Calculated properties

- BaCaBiBr in R-3m, (10-11) surface, 9.0 Å film: r²SCAN+rVV10 surface energy 0.55 J m⁻²
- In2AgNi in Imm2, (010) face, 10.8 Å film: optB86b-vdW (remark: doubtful: it includes the strain energy of another functional's geometry) surface energy 1.13 J m⁻²
- AlNaSe2 in I-42d, (110) face, 9.4 Å film: rev-vdW-DF2 (remark: doubtful: it includes the strain energy of another functional's geometry) surface energy 0.51 J m⁻²
- Sc6As5Se in C2/m, (010) face, 11.5 Å film: HSE06 (remark: doubtful: it includes the strain energy of another functional's geometry) surface energy 1.58 J m⁻²
- PdTi2N in R-3m, (11-20) face, 4.4 Å film: HISS (remark: doubtful: it includes the strain energy of another functional's geometry) surface energy 2.18 J m⁻²
- Hf5Pd3 in P4/mmm, (110) surface, 11.4 Å film: r2SCAN surface energy 1.85 J m⁻²
- MnP-type PtGe in Pnma, (110) surface, 9.4 Å film: PBEsol surface energy 1.45 J m⁻²
- Pd2Ca2Sr in P4/mbm, (100) face, 7.9 Å film: HSE06 (remark: doubtful: it includes the strain energy of another functional's geometry) surface energy 0.48 J m⁻²
- AuY5Te4 in I4/m, (001) face, 6.1 Å film: rMS-RPBEl (remark: doubtful: it includes the strain energy of another functional's geometry) surface energy 0.41 J m⁻²
- GaRhZr in P-62m, (10-10) face, 6.2 Å film: PET-OMat-S (machine-learned potential) surface energy 1.74 J m⁻²
- ZrYGe in P4/nmm, (100) face, 16.5 Å film: PET-MAD-S 1.6 (machine-learned potential) surface energy 1.60 J m⁻²
- Cd2Ba in Imma, (110) face, 8.8 Å film: PET-MAD-S 1.6 (machine-learned potential) surface energy 0.64 J m⁻²